the gas-phase dissociative electron attachment e⁻ + EtCOMe → CH3CH2CO + CH3⁻, parent molecule: 2-butanone
functional: B2GP-PLYP-D3(BJ)//ωB97X-D3(BJ)
remark: not checked against measurements
0 K thermochemical threshold energy: 3.51 eV

α-cristobalite SiO2(101) with 4.9 single silanols per nm², etch step (*O)3Si(OH) + HF(g) + H2O(g) → (*O)2SiF(OH) + *OH + H2O(g) (HF breaking the Si-O back bond, with H2O as the proton's relay), 1.63 nm² cell
functional: transition-state theory on rev-vdW-DF2//r2SCAN+rVV10
remark: r2SCAN+rVV10 missed its lab check on barriers; the products lie above the transition state
log10 of the first-order rate constant in s⁻¹ for reaction of the adsorbed reactant at 25 °C: -7.3
log10 of the first-order rate constant in s⁻¹ for reaction of the adsorbed reactant at 250 °C: 0.7
log10 of the first-order rate constant in s⁻¹ for reaction of the adsorbed reactant at 600 °C: 4.9

gaseous C2F5CH2OH, name: 2,2,3,3,3-pentafluoro-1-propanol
functional: binary-encounter-Bethe (BEB) theory on Hartree-Fock orbitals with an ωB97M-V threshold
remark: not checked against measurements
total electron impact ionisation cross-section at 12 eV: 0.0275 Å²
total electron impact ionisation cross-section at 15 eV: 0.229 Å²
total electron impact ionisation cross-section at 20 eV: 1.07 Å²
total electron impact ionisation cross-section at 30 eV: 4.24 Å²
total electron impact ionisation cross-section at 50 eV: 8.25 Å²
total electron impact ionisation cross-section at 70 eV: 10.1 Å²

pair of neutral Li and Nb atoms in vacuum, lowest electronic state found, classical scattering, repulsive part of the potential, Li projectile on a stationary Nb target, lab-frame energy
functional: scalar-relativistic r2SCAN
remark: not checked against measurements
nuclear stopping cross-section S_n(E) at E = 107 eV: 27.8 eV Å²
nuclear stopping cross-section S_n(E) at E = 322 eV: 42.8 eV Å²
nuclear stopping cross-section S_n(E) at E = 1075 eV: 60.9 eV Å²
nuclear stopping cross-section S_n(E) at E = 3224 eV: 68.1 eV Å²

corundum (Al₂O₃), oxygen interstitial adjacent to an oxygen interstitial, charge +1, spin 1/2, about C1 symmetry, nucleus: Al with 5 O at 1.77 to 2.11 Å, 2.48 Å from the atom with the most spin
functional: HSE06
remark: the sign means little, as η is near 1
²⁷Al C_Q: -7.48 MHz
η_EFG: 0.94

gas-phase reaction AuMe3(PF3) → AuMe3 + PF3
functional: a collision-limit estimate on r2SCAN-D4//PBE0-D3(BJ)
remark: not checked against measurements
log10 of the upper limit to the high-pressure-limit rate constant (s⁻¹) at 200 °C: 4.9
log10 of the upper limit to the high-pressure-limit rate constant (s⁻¹) at 300 °C: 7.2
log10 of the upper limit to the high-pressure-limit rate constant (s⁻¹) at 400 °C: 8.8

the gas-phase reaction CH3C(CH2)NC(CH3)NCCH2 → CH3C(NH)NCCH2 + CH2CCH2
functional: r2SCAN-D4//PBE0-D3(BJ)
remark: not checked against measurements
298 K enthalpy of reaction: 140.7 kJ/mol

gaseous BCl(OMe), name: chloro(methoxo)boron
functional: binary-encounter-Bethe (BEB) theory on Hartree-Fock orbitals with an ωB97M-V threshold
remark: not checked against measurements
maximum total electron-impact ionization cross section: 8.90 Å²
electron impact energy at maximum σ_ion: 78 eV

Cu→Ir substitution (Cu in place of Ir) at the Σ3 (112)[11̄0] symmetric tilt GB in CsCl-structure IrAl, Γ = 1/0.88 atoms/nm²
functional: PBEsol
remark: not checked against measurements
Rice-Wang strengthening energy per solute atom (positive = strengthening, negative = embrittling), solute in its most stable site on either fracture surface: -0.52 eV

a-HfO₂ (6.7 OH/nm²), reaction [C2H3O2]* + Ru(tmm)(CO)3 → [C2H3O2]Ru(tmm)(CO)2* + CO (Ru(tmm)(CO)3 = tricarbonyl(trimethylenemethane)ruthenium) at a full inhibitor layer of acetic acid (bound by AcOH + OH* → C2H3O2* + H2O; 6.7 per nm²), less one molecule per cell,, supercell area 1.19 nm², p_gas = 10 Pa
functional: transition-state theory on rev-vdW-DF2//r2SCAN+rVV10
remark: not checked against measurements; one patch of a glass that a learned potential made; with estimated vibrations
Arrhenius activation energy of the gaseous product's desorption step, 250 °C: 0.14 eV
decadic logarithm of the rate constant for release of the gaseous product from the surface in s⁻¹ at 250 °C: 12.6

AlCo (Pm3̄m, no. 221)
functional: RPBE on rescaled PBEsol geometries
remark: not checked against measurements
bulk ballistic conductance per unit area along [001] at 300 K: 0.467 ×10¹⁵ S/m²

amorphous indium gallium zinc oxide with an atomic ratio of In:Ga:Zn = 1:4:1, Ga atom (bonded to 4 O; 3.35 Å from the defect) at interstitial H (charge +1; as a hydroxyl; nearest metals Ga at 2.5 Å, Zn at 2.5 Å, In at 3.0 Å, Ga at 3.4 Å and In at 3.4 Å)
functional: r2SCAN
remark: not checked against measurements; a learned potential made the glass; without the cell's charged background, about 0.2 eV higher per unit of positive charge; with the core hole its sign may differ
ΔE_B(Ga 1s, initial state) with respect to the pristine-film Ga average: 0.03 eV
defect-induced initial-state shift in the Ga 1s binding energy of the same atom: 0.02 eV

wurtzite Zn₀.₆₇Mg₀.₃₃O in which Li replaces 4.17% of the cations and 2.08% of the O sites are left vacant for charge compensation, fully relaxed, single Zn₃₀Mg₁₆Li₂O₄₇ SQS, single domain
functional: LDA
remark: not checked against measurements
piezoelectric tensor component e33: 1.49 C/m2
piezoelectric tensor component e31: -0.64 C/m2
piezoelectric tensor component e15: -0.47 C/m2
e31,eff of a substrate-clamped thin film: -1.50 C/m2

ZnGaInO₄ (P2/m, no. 10), indium vacancy, Ga and Zn ordered in rows, charge 0, spin 1/2, on the In site with 6 O at a mean 2.19 Å, about C1 symmetry, nucleus: O with 1 O at 1.31 Å and 1 In at 2.41 Å, part of the defect and with the most spin
functional: HSE06
remark: the state is in doubt
¹⁷O principal hyperfine coupling constant (smallest in magnitude): 35.8 MHz
¹⁷O A-tensor eigenvalue of intermediate magnitude: 40.6 MHz
¹⁷O HFC principal value A_ii (greatest in magnitude): -224 MHz
core-polarisation term of the isotropic ¹⁷O HFCC: 72.9 MHz

tellurantimony (Sb₂Te₃), molybdenum-for-antimony substitution
functional: HSE06
shortest Mo–Te separation, defect charge 0: 2.83 Å
displacement of Mo from the lattice site in charge state 0: 0.25 Å

anatase TiO₂(001) surface hydroxylated with 4.7 singly coordinated (terminal) OH per nm², reaction O-H* + O-TiCl3* → (O)2TiCl2* + HCl (later ligand exchange; following O-H* + TiCl4 → O-TiCl3* + HCl; the grafted Ti is bonded to one O and one OH of the surface), 1.28 nm² surface cell
functional: ωB97M-V//r2SCAN+rVV10
remark: not checked against measurements
E_rxn to fully separated products: 0.36 eV
ΔE_rxn (adsorbed products, before desorption): 0.13 eV
desorption energy of the gaseous product: 0.23 eV